First-principles data

DFT (r2SCAN) run on BiTeSe3 [P2_1/m], at a pressure of 1 GPa finished: density of states N(E) averaged over approximately E_F ± 0.2 eV = 0.316 states/eV per atom
DFT-PBEsol run on Al5Co2Ti [P2/m] finished: lowest optical phonon frequency at Γ (imaginary shown as negative) = -66.40 cm-1